First-principles data

| Formula | Space group | Theory | Binding energy of the lowest singlet exciton by the Bethe-Salpeter equation [eV] | Height of the first bright exciton above the lowest singlet [meV] | Total oscillator strength of the first bright exciton [per nm³] | Height of the lowest singlet exciton above the lowest triplet [meV] |
|---|---|---|---|---|---|---|
| ScGe₂F₇ | Immm | the Bethe-Salpeter equation (on r2SCAN's bands) | 1.127 | 0.000 | 2.52 | 1132.4 |